| formula | symmetry | method | position of the strongest infrared absorption band [cm⁻¹] | infrared intensity IIR of the strongest IR-active phonon [km/mol] | total IR intensity [km/mol] | frequency of the highest polar LO mode [cm⁻¹] |
|---|---|---|---|---|---|---|
| MgMnF6 | R-3 | r²SCAN+U and HSE06 | 612 | 1200 | 2862 | 743 |
| LaAuOSe | Cmme, orthorhombic | DFT (r2SCAN) | 425 | 855 | 2725 | 514 |